tin segregated at the Cu(111)∥Mo(110) coincidence interface, A = 1.11 nm² per solute, coincidence lattice of 10:8 surface meshes, azimuthal rotation 5.3°, Mo strained by 0.3% and -1.7%
functional: r2SCAN
remark: not checked against measurements; an idealized interface, with no sites tried inside the Mo
E_seg,min (from a bulk Cu substitutional site, negative if bound): -0.40 eV

otherwise clean Si(111)-2×2 with adatoms, band of the Ge-H stretch of GeH bonded to three Si (one mode per cell) at the reacting site before the step Cl* + H* → HCl(g) (at an adatom and the nearest rest atom (Si-Cl and Ge-H)), 1.5 nm² cell
functional: PBEsol
remark: not checked against measurements
IR band intensity per simulation cell (electric field along the surface normal): 8.6 km/mol

water attack on cluster-modeled SiO₂ (Si(OH)₂F-OSi(OH)₃) with Si-O bond rupture in aqueous solution, 1 extra explicit H2O, pure water, associative mechanism
functional: r2SCAN-D4/SMD//B3LYP-D4
remark: this method missed its lab check; in ωB97M-V/SMD it lies below a neighboring minimum, so is no barrier from that side
ΔG‡ for Si-O bond cleavage via TS3 measured from the separated reactants at 25 °C: 48.8 kJ mol⁻¹

the reaction SiHCl3* → SiHCl2* + Cl* on Si-terminated Mo3Si(110) precovered with 14.8 F per nm², 1.35 nm² cell
functional: optB88-vdW//rev-vdW-DF2
remark: the same calculation in rev-vdW-DF2 missed its lab check on clean surfaces' barriers; the surface itself rearranges; the layer rearranges into a lower form than its reference; the layer has a lower arrangement that the search missed; the barrier may be too high, as the path starts above the reactants' lowest state; counts from the reactant's rearranged layer; the top may be too high, as its layer is in a higher form than the reactant's; may include a further rebuilding of the surface; a lower path may have been missed
activation energy from the adsorbed reactant: 3.70 eV